First-principles data

With RPBE at r²SCAN's lattice, we obtain for the H-vacancy pair (Hᵢ–Vac_O) in zircon-type HfSiO₄ (q = +1, point group Cs) (remark: the H fills the vacancy) a d(H–Si) at the defect of 1.523 Å.
Calculations on Ge on Si's site next to interstitial H in diamond cubic Si (space group Fd-3m) (charge +1, nearly C3v symmetry) with HSE06 at r²SCAN's lattice (remark: the structure may be metastable in r2SCAN) yield a H–Si bond length at the defect (64-site supercell, single k-point) of 1.551 Å.
With RPBE at r²SCAN's lattice, we obtain for the H-F pair (Hᵢ–F_O) in sinoite (Si₂N₂O) (C1 geometry, q = -2) (remark: the structure may be metastable in r2SCAN) a d(H–Si) at the defect of 1.567 Å and a d(F–Si) at the defect of 1.771 Å.